Computed values

formula	space group	method	root-mean-square Fermi velocity [10⁵ m/s]	plasma frequency along a [eV]	plasma frequency along b [eV]	plasma frequency along c [eV]
KBa3Ti2Nb2O12	P-4m2	r2SCAN	4.10	2.58	2.58	2.55
Ag3Cd2In	P-3m1	r2SCAN	14.81	8.14	8.14	7.57
AuHg2	I4/mcm	r2SCAN	11.23	6.55	6.55	5.36
KGa2F6	F-43m	r2SCAN	5.33	2.88	2.88	2.88
Hf4CN3	P-3m1	r2SCAN	7.09	5.17	5.17	3.14
CdIn3Sn2	P4/mmm	r2SCAN	12.46	8.64	8.64	7.52
AgGa3	Pm-3m	r2SCAN	14.07	10.49	10.49	10.49
Sc2AsS	P4/mmm	r2SCAN	6.80	4.64	4.64	4.90
Ge3SbO8	Immm	r2SCAN	5.31	3.48	2.33	3.05
copper germanide (Cu3Ge)	I4/mmm	r2SCAN	9.17	7.44	7.44	6.27
PbGe2As2	R-3m	r2SCAN	10.09	5.07	5.07	6.38
NiTiTe3	R-3	r2SCAN	2.57	1.49	1.49	1.75